Task: estimate the RPBE result for cubic Rh (Fm-3m, No. 225) (tensile axis ∥ [111], all other σ_ij = 0) (remark: not checked against measurements; in r2SCAN an instability sets in before the peak).
Answer: ε_eng at peak tensile stress 20 %

Task: estimate the r2SCAN result for cubic CoSi2 (Fm-3m, No. 225) (cubic fluorite phase, [210] tensile loading, zero lateral and shear stresses) (remark: not checked against measurements; in r2SCAN an instability sets in before the peak).
Answer: ε_eng at peak tensile stress 35 %

Q: What does RPBE give for cubic W (Im-3m, No. 229) (tensile axis ∥ [211], all other σ_ij = 0) (remark: not checked against measurements)?
A: The ε_eng at peak tensile stress is 15 %.

Q: What does RPBE give for cubic Si (Fd-3m, No. 227) (tensile axis ∥ [110], all other σ_ij = 0) (remark: not checked against measurements)?
A: The ε_eng at peak tensile stress is 25 %.

Q: What does PBEsol give for cubic Fe (Im-3m, No. 229) (tensile axis ∥ [100], all other σ_ij = 0) (remark: not checked against measurements; functionals differ widely for this metal)?
A: The ε_eng at peak tensile stress is 18.6 %.

Task: estimate the r2SCAN result for cubic SiC (F-43m, No. 216) (tensile axis ∥ [110], all other σ_ij = 0) (remark: not checked against measurements).
Answer: ε_eng at peak tensile stress 30 %

Task: estimate the r2SCAN result for tetragonal In (I4/mmm, No. 139) (body-centred tetragonal structure, in tension along [001], other stresses relaxed) (remark: not checked against measurements; in r2SCAN the structure is unstable, or nearly so, even before it's strained; earlier instabilities weren't tested).
Answer: ε_eng at peak tensile stress 40 %

Q: What does r2SCAN give for rhombohedral Al2O3 (R-3c, No. 167) (corundum-type, [0001] tensile loading, remaining stresses kept at zero) (remark: not checked against measurements; in r2SCAN an instability sets in before the peak)?
A: The ε_eng at peak tensile stress is 20 %.